Calculated properties

When the (11-20) face of ordered Hf<sub>0.5</sub>Ti<sub>0.5</sub>N (space group P6<sub>3</sub>/mmc, hexagonal) (7.7 Å thick) is calculated with HSE, the electronic density of states near the Fermi level (within about 0.2 eV) is 0.250 states/eV per atom. We ran r²SCAN on neutral H<sub>i</sub> in Mo5 Nb2 Ta1 (space group I4/mmm, tetragonal) (cell size N<sub>atoms</sub> = 32) and found that its maximum host-atom displacement Δr<sub>max</sub> is 0.068 Å. We ran rVV10 on a 2D slab of ordered Hf<sub>0.6</sub>Zr<sub>0.4</sub>Se<sub>2</sub> (space group C2/m, monoclinic) (number of layers: 2) and found that its cleavage energy E<sub>cl</sub> is 0.4 J/m^2. When Ge2 Mo3 Si1 Ti3 (space group P-62m, hexagonal) is calculated with HSE, the calculated band-gap energy is 0.0 eV. When the (010) face of C6 Nb2 Sc3 Ta1 (space group C2/m, monoclinic) (14.3 Å thick) is calculated with r²SCAN+SOC, the electronic density of states near the Fermi level (within about 0.2 eV) is 0.229 states/eV per atom. We ran GGA-PBEsol on Ge1 Mn1 Rh1 Ru1 (space group F-43m, cubic) and found that its volume is 13 Å^3/atom. When the (100) face of Au2 Se4 Si1 Sr1 (space group I222, orthorhombic) (9.8 Å thick) is calculated with SCAN+rVV10, the conduction band minimum below the vacuum level is 3.5 eV. When Bi4 Sb1 Y5 (space group Immm, orthorhombic) is calculated with GGA-PBEsol, the electronic density of states near the Fermi level (within about 0.4 eV) is 0.182 states/eV per atom.